First-principles data

1. clean TiN(100), reaction HfI4 → HfI3* + I*, 1.16 nm² supercell, gas pressure 10 Pa: transition-state theory on r2SCAN+rVV10 (remark: this method missed its lab check on sticking probabilities) Arrhenius activation energy of the reaction from the adsorbed state (250 °C) 1.03 eV, log10 of the prefactor of the reaction from the adsorbed state in s⁻¹ (250 °C) 12.8, log10 of the rate constant of the reaction from the adsorbed state in s⁻¹ (250 °C) 2.9, log10 of the reverse rate constant in s⁻¹ (250 °C) 11.8, log10 of the forward rate per site in s⁻¹, ignoring the reverse reaction (250 °C) 2.9
2. amorphous HfO2 surface with an OH density of 6.7 nm⁻², reaction O-H* + Hf(NEtMe)4 → O-Hf(NEtMe)3* + HNEtMe (Hf(NEtMe)4 = tetrakis(ethylmethylamido)hafnium) at a full inhibitor layer of butanethiol (bound by BuSH + OH* → C4H9S* + H2O; 3.3 per nm²), less one molecule per cell,, 1.19 nm² supercell, gas pressure 10 Pa: transition-state theory on optB88-vdW//r2SCAN+rVV10 (remark: not checked against measurements; one patch of a glass that a learned potential made; with estimated vibrations) Arrhenius activation energy of the reaction from the adsorbed state (250 °C) 0.17 eV, log10 of the rate constant of the reaction from the adsorbed state in s⁻¹ (250 °C) 9.3, log10 of the reverse rate constant in s⁻¹ (250 °C) 6.6, Arrhenius activation energy of desorption of the gaseous product (250 °C) 0.24 eV, log10 of the rate constant of desorption of the gaseous product in s⁻¹ (250 °C) 12.6, log10 of the reaction probability per collision (250 °C) 0.0
3. amorphous Al2O3 surface with an OH density of 7.2 nm⁻², reaction O-H* + MoCl5 → O-MoCl4* + HCl at a full inhibitor layer of 1,3-diisopropylimidazol-2-ylidene (bound by IiPr → IiPr*; 0.9 per nm²), 1.11 nm² supercell, gas pressure 10 Pa: transition-state theory on r2SCAN+rVV10 (remark: not checked against measurements; one patch of a glass that a learned potential made; the slab has a lower form; with estimated vibrations) Arrhenius activation energy of the reaction from the adsorbed state (400 °C) 0.60 eV, log10 of the prefactor of the reaction from the adsorbed state in s⁻¹ (400 °C) 13.2, log10 of the rate constant of the reaction from the adsorbed state in s⁻¹ (400 °C) 8.7, log10 of the reverse rate constant in s⁻¹ (400 °C) 6.1, log10 of the reaction probability per collision (400 °C) 0.0
4. amorphous Si3N4 with 4.3 NH2 and 4.3 NH per nm², reaction Ru(tmm)(CO)3 → Ru(tmm)(CO)2* + CO (Ru(tmm)(CO)3 = tricarbonyl(trimethylenemethane)ruthenium) at a full inhibitor layer of hexafluoroacetylacetone (enol) (bound by Hhfac + NH2* → C5HO2F6* + NH3; 1.7 per nm²), less one molecule per cell,, 1.16 nm² cell, gas at 10 Pa: transition-state theory on ωB97M-V//r2SCAN+rVV10 (remark: not checked against measurements; an unconfirmed saddle; its edge-sharing tetrahedra may be unusually reactive; one patch of a glass that a learned potential made; the slab has a lower form; with estimated vibrations) Arrhenius activation energy of the reaction from the adsorbed state (250 °C) 1.80 eV, log10 of the rate constant of the reaction from the adsorbed state in s⁻¹ (250 °C) -3.9, log10 of the reverse rate constant in s⁻¹ (250 °C) 4.9, log10 of the reaction probability per collision (250 °C) -14.5
5. bare Cu(100), reaction Hf(NEtMe)4 → C12H31HfN4* + H* (by C-H scission; Hf(NEtMe)4 = tetrakis(ethylmethylamido)hafnium), 1.01 nm² cell, gas at 10 Pa: transition-state theory on r2SCAN+rVV10 (remark: this method missed its lab check on sticking probabilities; crowded by its periodic images; with estimated vibrations) Arrhenius activation energy of the reaction from the adsorbed state (250 °C) 0.93 eV, log10 of the prefactor of the reaction from the adsorbed state in s⁻¹ (250 °C) 12.4, log10 of the rate constant of the reaction from the adsorbed state in s⁻¹ (250 °C) 3.5, log10 of the reverse rate constant in s⁻¹ (250 °C) 4.1, log10 of the reaction probability per collision (250 °C) 0.0
6. amorphous SiO2 surface with an OH density of 4.1 nm⁻², reaction O-H* + Ru(EtCp)2 → O-Ru(EtCp)* + EtCpH (Ru(EtCp)2 = bis(ethylcyclopentadienyl)ruthenium) at a full inhibitor layer of butyl(dimethylamino)dimethylsilane (bound by SiMe2(nBu)(NMe2) + H* → SiC6H15* + C2H7N; 2.1 per nm²), less one molecule per cell,, 1.45 nm² supercell, gas pressure 10 Pa: transition-state theory on HSE06-D3(BJ)//r2SCAN+rVV10 (remark: not checked against measurements; an unconfirmed saddle; one patch of a glass that a learned potential made; the slab has a lower form; with estimated vibrations) Arrhenius activation energy of the reaction from the adsorbed state (250 °C) 2.26 eV, log10 of the rate constant of the reaction from the adsorbed state in s⁻¹ (250 °C) -9.8, log10 of the reverse rate constant in s⁻¹ (250 °C) 8.3, log10 of the reaction probability per collision (250 °C) -20.2
7. bare Ru(0001), reaction [C2H5O]* + Ru(tmm)(CO)3 → [C2H5O]Ru(tmm)(CO)2* + CO (Ru(tmm)(CO)3 = tricarbonyl(trimethylenemethane)ruthenium) at a full inhibitor layer of ethanol (bound by EtOH → C2H5O* + ½ H2; 5.7 per nm²), less one molecule per cell,, 1.57 nm² cell, gas at 10 Pa: transition-state theory on optB88-vdW//r2SCAN+rVV10 (remark: not checked against measurements; from a constrained structure, not a true saddle; the top may be a constrained point on the way into the layer; with estimated vibrations) Arrhenius activation energy of the reaction from the adsorbed state (250 °C) 0.49 eV, log10 of the rate constant of the reaction from the adsorbed state in s⁻¹ (250 °C) 7.4, log10 of the reverse rate constant in s⁻¹ (250 °C) 4.5, log10 of the reaction probability per collision (250 °C) -6.2
8. W(110) (clean surface), reaction Ta(NtBu)(NMe2)3 → C10H26N4Ta* + H* (by C-H scission; Ta(NtBu)(NMe2)3 = (tert-butylimido)tris(dimethylamido)tantalum) at a full inhibitor layer of butanethiol (bound by BuSH → C4H9* + S* + ½ H2; 2.7 per nm²), 1.48 nm² supercell, gas pressure 10 Pa: transition-state theory on r2SCAN+rVV10 (remark: not checked against measurements; with estimated vibrations) Arrhenius activation energy of the reaction from the adsorbed state (250 °C) 1.11 eV, log10 of the prefactor of the reaction from the adsorbed state in s⁻¹ (250 °C) 9.1, log10 of the rate constant of the reaction from the adsorbed state in s⁻¹ (250 °C) -1.6, log10 of the reverse rate constant in s⁻¹ (250 °C) 8.8, log10 of the reaction probability per collision (250 °C) -13.6